{"formula": "Bi₃Cu₃Ag", "sg": "I4mm, No. 107", "xc": "MS1", "density of states within about 0.2 eV of the Fermi energy [states/eV per atom]": 0.392}
{"formula": "InBi (indium bismuthide)", "sg": "P4/mmm, No. 123", "case": "pressure: 4 GPa", "xc": "DFT-LDA", "density of states within about 0.2 eV of the Fermi energy [states/eV per atom]": 0.560}
{"formula": "CoTa", "sg": "Pm-3m, No. 221", "case": "(001) biaxial strain, ε = -1%", "xc": "HSE06 hybrid DFT", "remark": "not the ground state", "density of states within about 0.2 eV of the Fermi energy [states/eV per atom]": 0.204, "electron spin polarization in an energy window around EF [%]": 25.50, "highest spin moment of any atom [Bohr magnetons]": 1.873}
{"formula": "RhPtW₆", "sg": "P4/mmm, No. 123", "case": "ε_[001] = -1%, uniaxial", "xc": "DFT (PBEsol)", "density of states within about 0.2 eV of the Fermi energy [states/eV per atom]": 0.889, "energy relative to the unstrained structure [meV atom⁻¹]": 0.844, "axial stress under uniaxial loading (tensile positive) [GPa]": -1.680}
{"formula": "Ni₃Pt₂B₂", "sg": "C2/m, No. 12", "case": "pressure: 3 GPa", "xc": "DFT-LDA", "density of states within about 0.2 eV of the Fermi energy [states/eV per atom]": 0.478}
{"formula": "W2B3", "sg": "Imm2", "xc": "r2SCAN-L", "density of states within about 0.2 eV of the Fermi energy [states/eV per atom]": 0.262}
{"formula": "NiAg5In4", "sg": "C2/m", "case": "+2.4% biaxial strain in the (001) plane", "xc": "optB88-vdW", "density of states within about 0.2 eV of the Fermi energy [states/eV per atom]": 0.448}
{"formula": "AlIr₂Ca₂", "sg": "Immm, No. 71", "case": "ε_[001] = +1.5%, uniaxial", "xc": "r2SCAN meta-GGA", "density of states within about 0.2 eV of the Fermi energy [states/eV per atom]": 0.421, "energy relative to the unstrained structure [meV atom⁻¹]": 1.473, "axial stress under uniaxial loading (tensile positive) [GPa]": 1.598}
{"formula": "MnRh2Al", "sg": "P4/mmm", "xc": "r2SCAN meta-GGA", "density of states within about 0.2 eV of the Fermi energy [states/eV per atom]": 0.492, "average electron speed at the Fermi level [10⁵ m/s]": 3.630, "electron spin polarization in an energy window around EF [%]": 47.67, "highest spin moment of any atom [Bohr magnetons]": 3.865}
{"formula": "HgInSb", "sg": "C2/m", "xc": "PBEsol+D3(BJ)", "density of states within about 0.2 eV of the Fermi energy [states/eV per atom]": 0.359}
{"formula": "Ta₄W", "sg": "C2/m, No. 12", "xc": "DFT (PBEsol)", "density of states within about 0.2 eV of the Fermi energy [states/eV per atom]": 1.040}
{"formula": "Au₄LaBa₃", "sg": "P4/mmm, No. 123", "xc": "DFT (PBEsol)", "density of states within about 0.2 eV of the Fermi energy [states/eV per atom]": 0.825}
{"formula": "Nb3B4", "sg": "Immm", "case": "+0.8% biaxial strain in the (010) plane", "xc": "rev-vdW-DF2", "density of states within about 0.2 eV of the Fermi energy [states/eV per atom]": 0.296}
{"formula": "Mo₃Ta₄", "sg": "C2/m, No. 12", "case": "(001) biaxial strain, ε = -0.5%", "xc": "SOGGA11", "density of states within about 0.2 eV of the Fermi energy [states/eV per atom]": 0.684, "energy relative to the unstrained structure [meV atom⁻¹]": 1.103, "average in-plane stress (σxx + σyy)/2 (tensile > 0) [GPa]": -1.751}
{"formula": "L10 CuAu", "sg": "P4/mmm, No. 123", "xc": "HLE17", "density of states within about 0.2 eV of the Fermi energy [states/eV per atom]": 0.258, "average electron speed at the Fermi level [10⁵ m/s]": 13.46}
{"formula": "V2Rh3Pt", "sg": "Cmmm", "xc": "DFT (PBEsol)", "density of states within about 0.2 eV of the Fermi energy [states/eV per atom]": 0.973}
{"formula": "Zr₄BN₃", "sg": "Pm-3m, No. 221", "xc": "AM05", "density of states within about 0.2 eV of the Fermi energy [states/eV per atom]": 0.313}
{"formula": "V4FeAl2O", "sg": "P-3m1", "xc": "DFT (PBEsol)", "density of states within about 0.2 eV of the Fermi energy [states/eV per atom]": 0.614}
{"formula": "NbTiBa₂O₆", "sg": "P4/mmm, No. 123", "xc": "DFT (PBEsol)", "density of states within about 0.2 eV of the Fermi energy [states/eV per atom]": 0.217}
{"formula": "Sn₃SiC", "sg": "Ima2, No. 46", "case": "pressure: 4 GPa", "xc": "AM05", "remark": "doubtful", "density of states within about 0.2 eV of the Fermi energy [states/eV per atom]": 0.296}
{"formula": "AlAgRu₃Mo₃", "sg": "Pmm2, No. 25", "case": "+1.5% shear, axes [010] and [001]", "xc": "SOGGA", "density of states within about 0.2 eV of the Fermi energy [states/eV per atom]": 0.952, "energy relative to the unstrained structure [meV atom⁻¹]": 0.557, "σ_shear [GPa]": 0.837}
{"formula": "CoFeY", "sg": "Imma, No. 74", "xc": "DFT (PBEsol)", "density of states within about 0.2 eV of the Fermi energy [states/eV per atom]": 0.973, "electron spin polarization in an energy window around EF [%]": -38.12, "highest spin moment of any atom [Bohr magnetons]": 2.084}
{"formula": "Ni₄HfMg", "sg": "F-43m, No. 216", "case": "(001) biaxial strain, ε = -3.6%", "xc": "LDA (VWN)", "density of states within about 0.2 eV of the Fermi energy [states/eV per atom]": 0.637}
{"formula": "ZnPd₃Sr₂Ge₄", "sg": "P-4m2, No. 115", "case": "ε_[001] = +1%, uniaxial", "xc": "BEEF-vdW", "density of states within about 0.2 eV of the Fermi energy [states/eV per atom]": 0.460}
{"formula": "ordered Nb₀.₂₅Ta₀.₇₅B", "sg": "Pmm2, No. 25", "xc": "vdW-DF3-opt2", "density of states within about 0.2 eV of the Fermi energy [states/eV per atom]": 0.215}
{"formula": "ZnNiAs", "sg": "P4/nmm, No. 129", "xc": "DFT (PBEsol)", "density of states within about 0.2 eV of the Fermi energy [states/eV per atom]": 0.439, "total-energy difference E − E_F-43m [meV atom⁻¹]": -1.85}
{"formula": "rocksalt gallium phosphide", "sg": "Fm-3m, No. 225", "xc": "DFT (PBEsol)", "density of states within about 0.2 eV of the Fermi energy [states/eV per atom]": 0.525, "average electron speed at the Fermi level [10⁵ m/s]": 8.376, "arithmetic mean of the Voigt and Reuss shear moduli [GPa]": 32.31, "modulus of elasticity (Hill average) [GPa]": 87.56, "stiffness matrix element C11 [GPa]": 189.0, "stiffness matrix element C12 [GPa]": 56.39, "experiment": "GaP (F-43m): Young's modulus 142 GPa; GaP (zincblende, F-43m): shear modulus 58 GPa (isotropic polycrystal average)"}
{"formula": "Pd₅Co", "sg": "Cmmm, No. 65", "case": "pressure: 7.5 GPa", "xc": "TPSS", "remark": "doubtful: the cells may be in different spin or electronic states, so their differences needn't come from the stated change", "density of states within about 0.2 eV of the Fermi energy [states/eV per atom]": 1.119, "electron spin polarization in an energy window around EF [%]": -43.09, "highest spin moment of any atom [Bohr magnetons]": 2.111}
{"formula": "GaZnAu₆", "sg": "P-6m2, No. 187", "xc": "SCAN", "density of states within about 0.2 eV of the Fermi energy [states/eV per atom]": 0.314}
{"formula": "ordered PbNb₀.₅Ta₀.₅O₃", "sg": "P4/mmm, No. 123", "case": "pressure: 12 GPa", "xc": "r2SCAN-L", "density of states within about 0.2 eV of the Fermi energy [states/eV per atom]": 0.407}
{"formula": "MoCs₂Br₅I", "sg": "I4mm, No. 107", "xc": "r2SCAN meta-GGA", "density of states within about 0.2 eV of the Fermi energy [states/eV per atom]": 0.629, "electron spin polarization in an energy window around EF [%]": 100, "highest spin moment of any atom [Bohr magnetons]": 1.802}
{"formula": "W5Al2C3", "sg": "R-3m", "xc": "BEEF-vdW", "density of states within about 0.2 eV of the Fermi energy [states/eV per atom]": 0.681}